PBEsol on r²SCAN+rVV10 geometries gives a freestanding (-101)-oriented monoclinic Hf0.5Zr0.5O2 (P21/c) thin film with a thickness of 8 cation layers (alternating Hf and Zr planes, 2 O per surface per 35 Å² cell replaced by 2 F each) (remark: not checked against measurements) a surface energy per unit area (mean of both faces, relative to the crystal and free HF and H2O at 0 K) of -0.45 J/m^2, an energy measured from bulk monoclinic (P21/c) and reservoirs of free HF and H2O at 0 K of -122.9 meV per cation, a formation energy of the F-substituted slab from the clean slab and HF with loss of H2O, per O replaced by 2 F (negative if favourable) of -2.025 eV and an unsigned vacuum potential jump ΔV_vac between opposite faces of 0.00 eV.
r²SCAN+rVV10 gives a free-standing (111) slab of polar orthorhombic (Pca21) HfO2 with 5 cation layers (P ∥ c, 1 H2O(ads) per face and 1 H⁺ transferred (+ face → − face) per 45 Å² cell) (remark: not checked against measurements) a surface energy per unit area (mean of both faces, relative to the crystal and free H2O at 0 K) of 1.01 J/m^2, an energy with respect to the bulk monoclinic (P21/c) phase and isolated H2O at 0 K of 329.0 meV per cation, an E_rel of the parent crystal (reference: bulk monoclinic P21/c) of 44.8 meV per cation and an E_ads(H2O) per cell vs. the bare slab (negative = favourable) of -4.201 eV.
PBEsol on r²SCAN+rVV10 geometries gives a freestanding (010)-oriented monoclinic ZrO2 (P21/c) thin film with a thickness of 6 cation layers (peroxide-type oxygen adsorption on both sides, 1 O per side per 27 Å² cell) (remark: not checked against measurements) a surface energy per unit area (mean of both faces, relative to the crystal and free O2 at 0 K) of 1.19 J/m^2, an energy with respect to the bulk monoclinic (P21/c) phase and isolated O2 at 0 K of 332.1 meV per cation, an adsorption energy per O atom as peroxide, relative to the bare film and O2 (negative if favorable) of -0.234 eV and an unsigned vacuum potential jump ΔV_vac between opposite faces of 0.00 eV.